Calculated properties

When In at the Σ13 (320)[001] STGB in fcc Cu (solute replacing Cu at 2.7 Å from the GB plane, coverage of 1 atom per 0.69 nm²) is calculated with r2SCAN (remark: this method missed its lab check), the E_seg vs. substitutional solute in bulk Cu (E_seg < 0: segregation favored) is -0.25 eV.